DFT results

Formula & System & Functional & Remark & Result \\
\hline
one monolayer of Pb2STe in the SnS structure type, oriented with Pb,S above and Pb,Te below & second-lowest form kept from a search in a 2×2 cell, on the polar form's lattice, space group Cmm2 & r2SCAN+rVV10 & not checked against measurements; only roughly relaxed, and may have returned to the polar or another known form & energy relative to the polar form -2.00 meV per 4-atom cell; magnitude of the electrostatic potential step across it 0.23 V; thickness between its outer atomic planes 2.99 Å \\
monolayer SiGeS2 in the SnS structure, Si and S on top, Ge and S at the bottom & in a form that is relaxed from a start with the two planes slid opposite ways, and the metals close together between the chalcogens, on the polar form's lattice & r2SCAN & not checked against measurements; the gap closes away from the polar form, so it's sensitive to the k-mesh & energy relative to the polar form -144.49 meV per 4-atom cell \\
one monolayer of Si2SSe in the SnS structure type, oriented with Si,S above and Si,Se below & in a form that is relaxed from a start with the two planes slid opposite ways, and the metals close together between the chalcogens, on the polar form's lattice & r2SCAN & not checked against measurements; the gap closes away from the polar form, so it's sensitive to the k-mesh; the gap closes, so it's sensitive to the k-mesh & energy relative to the polar form -381.38 meV per 4-atom cell \\
an SnS-type monolayer of SnSe & at +4% strain along the armchair axis with the other axis held, in a form that is relaxed from a start with the two planes slid opposite ways, and the metals close together between the chalcogens, on the polar form's lattice & r2SCAN+rVV10 & not checked against measurements & energy relative to the polar form 150.81 meV per 4-atom cell \\